Simulation summary

## WC (P-6m2, no. 187), WC prototype, uniaxial deformation normal to the (10-10) plane, zero transverse strain
r²SCAN results
stored elastic energy at 1.2% elongation: 3.4 meV per atom
stored elastic energy at 3% elongation: 20.4 meV per atom
stored elastic energy at 6% elongation: 77.2 meV per atom
stored elastic energy at 9% elongation: 163.6 meV per atom
stored elastic energy at 12% elongation: 273.9 meV per atom
stored elastic energy at 15% elongation: 401.9 meV per atom

## TiN (Fm-3m, no. 225), periodically ordered alloy containing 1 Si_Ti per 8 Ti lattice sites, neutral Ti7SiN8 cell of symmetry Fm-3m, in tension along [100], other stresses relaxed
r²SCAN results
remark: past the peak, where the crystal may have given way
stored elastic energy at 14.1% elongation: 179.7 meV per atom